formula & case & theory & remark & log10 of the uptake rate ratio of Ru(0001) to AlN at 150 °C & log10 of the uptake rate ratio of Ru(0001) to AlN at 250 °C & log10 of the uptake rate ratio of Ru(0001) to AlN at 350 °C \\
\hline
clean Ru(0001) vs. AlN(0001) with 75% of the surface Al atoms terminated by NH$_{2}$ and 25% by NH$_{3}$ & initial uptake of bis(ethylcyclopentadienyl)ruthenium after the inhibitor trimethoxy(propyl)silane (100 Pa; a full layer wherever it stays), precursor partial pressure 10 Pa & transition-state theory on optB88-vdW//r2SCAN+rVV10 (no better than guessing on published processes) & r2SCAN+rVV10 missed its lab check on sticking probabilities; first steps on ideal surfaces, not a film's selectivity; this approach missed its lab check on selectivity; uptake on AlN may be too low; uptake on Ru(0001) is rough & 15.1 & 12.0 & 9.9 \\